DFT results

niobium diarsenide (NbAs2) [C2/m], (110) surface plane, 9.3-Å-thick slab; LDA; density of states within about 0.2 eV of the Fermi level 0.449 states/eV per atom
fluorite-type CoSi2 [Fm-3m], (110) surface, 5.6 Å film; PBEsol; density of states within about 0.2 eV of the Fermi level 0.484 states/eV per atom
SbVO4 [I-4m2]; PBEsol (remark: not the ground state); density of states within about 0.2 eV of the Fermi level 0.346 states/eV per atom; spin polarisation near the Fermi level 67.05 %
4H-elemental silver [P63/mmc], (10-10) surface plane, 7.6-Å-thick slab; PBEsol (remark: doubtful); density of states within about 0.2 eV of the Fermi level 0.317 states/eV per atom
In2 N1 Sb1 [R3m], (11-20) surface plane, 7.8-Å-thick slab; PBEsol; density of states within about 0.2 eV of the Fermi level 0.156 states/eV per atom
Bi1 Na1, film, in (110) orientation,, ~14 Å thick ({100} of the parent cubic lattice), outermost Na replaced by Li; PBEsol (remark: doubtful); density of states within about 0.2 eV of the Fermi level 0.439 states/eV per atom
C1 N1 Ta1 Ti1 [R3m], (11-20) surface plane, 6.1-Å-thick slab; r2SCAN; density of states within about 0.2 eV of the Fermi level 0.390 states/eV per atom
rock-salt lanthanum monosulfide [Fm-3m], (001) surface plane, 14.5-Å-thick slab; PBEsol; density of states within about 0.2 eV of the Fermi level 0.440 states/eV per atom
WC-type molybdenum phosphide, (11-20) surface plane, 11.3-Å-thick slab; PBE; density of states within about 0.2 eV of the Fermi level 0.747 states/eV per atom
ordered In0.5Ga0.5Te [R-3m]; r²SCAN+SOC; density of states within about 0.2 eV of the Fermi level 0.410 states/eV per atom; mean Fermi velocity 9.238 10⁵ m/s
CoPdGe2 [Pmn21], (100) surface, 5.1 Å film; r2SCAN; density of states within about 0.2 eV of the Fermi level 0.626 states/eV per atom
copper indium oxide (CuInO2) [P3m1], (11-20) surface plane, 7.0-Å-thick slab; r2SCAN; density of states within about 0.2 eV of the Fermi level 0.578 states/eV per atom
ordered NbS1.5Te0.5 [Pmn21], freestanding sheet, 1L; PBEsol; density of states within about 0.2 eV of the Fermi level 0.783 states/eV per atom
LaIrGe3 [I4mm], (100) surface, 6.6 Å film; r2SCAN (remark: doubtful); density of states within about 0.2 eV of the Fermi level 0.310 states/eV per atom
fcc Ca [Fm-3m]; PBE+D3(BJ); density of states within about 0.2 eV of the Fermi level 1.243 states/eV per atom
strontium disilicide (SrSi2) [P-3m1], (11-20) surface plane, 4.0-Å-thick slab; PBE (remark: doubtful); density of states within about 0.2 eV of the Fermi level 0.388 states/eV per atom
WMo2 [I4/mmm], (001) surface, 18.8 Å film; LDA; density of states within about 0.2 eV of the Fermi level 0.799 states/eV per atom
Mo1 Re1 S4 [Cm]; PBE+D3(BJ); density of states within about 0.2 eV of the Fermi level 0.441 states/eV per atom
ordered W0.5Mo0.5N [P3m1], (11-20) surface plane, 8.7-Å-thick slab; PBE; density of states within about 0.2 eV of the Fermi level 0.559 states/eV per atom
Fe5 Mn1 [P2/m]; r2SCAN; density of states within about 0.2 eV of the Fermi level 0.553 states/eV per atom; spin polarisation near the Fermi level 23.31 %; largest spin moment on one atom 2.615 μB
N3 V1 W2 [Amm2]; PBE; density of states within about 0.2 eV of the Fermi level 0.516 states/eV per atom; shear modulus (Hill average) 203.4 GPa; Young's modulus (Hill average) 512.3 GPa; Poisson's ratio (Hill average) 0.259; longitudinal speed of sound in a polycrystal 6.938 km/s; transverse speed of sound in a polycrystal 3.956 km/s
Al2 Cu1 Ru1 [P4/mmm], (110) surface plane, 6.4-Å-thick slab; BLYP; density of states within about 0.2 eV of the Fermi level 0.395 states/eV per atom
Ta [Im-3m], (110) surface, 13.9 Å film; PBEsol; density of states within about 0.2 eV of the Fermi level 1.246 states/eV per atom
Cr1 Fe1 Nb2 [P4/mmm]; PBE; density of states within about 0.2 eV of the Fermi level 0.676 states/eV per atom; mean Fermi velocity 2.920 10⁵ m/s; spin polarisation near the Fermi level 17.85 %; largest spin moment on one atom 0.651 μB
D019 MoCo3 [P63/mmc], (0001) surface, 8.2 Å film; r2SCAN (remark: doubtful); density of states within about 0.2 eV of the Fermi level 0.957 states/eV per atom; spin polarisation near the Fermi level -24.21 %; largest spin moment on one atom 1.215 μB
Cu2 Mn1 Sn1 [Cmcm], (001) surface plane, 4.3-Å-thick slab; WC; density of states within about 0.2 eV of the Fermi level 0.532 states/eV per atom; largest spin moment on one atom 4.030 μB
Heusler MnAu2Al, (110) surface plane, 4.5-Å-thick slab; PBE; density of states within about 0.2 eV of the Fermi level 0.482 states/eV per atom; spin polarisation near the Fermi level -4.60 %; largest spin moment on one atom 4.200 μB
Mo1 W2 [Fmmm], (010) surface plane, 8.9-Å-thick slab; PBEsol; density of states within about 0.2 eV of the Fermi level 0.781 states/eV per atom
L12 Au3Li, (111) surface plane, 6.9-Å-thick slab; r²SCAN+D3(BJ) (remark: doubtful); density of states within about 0.2 eV of the Fermi level 0.396 states/eV per atom
manganese aluminum germanide (MnAlGe), film, in (100) orientation,, thickness t ≈ 10 Å; PBE+rVV10L; density of states within about 0.2 eV of the Fermi level 0.531 states/eV per atom; spin polarisation near the Fermi level -11.29 %; largest spin moment on one atom 2.745 μB
CrB-type YGe [Cmcm], (010) surface plane, 10.8-Å-thick slab; PW91; density of states within about 0.2 eV of the Fermi level 0.577 states/eV per atom
In2AlP3 [P-3m1]; PBE; density of states within about 0.2 eV of the Fermi level 0.480 states/eV per atom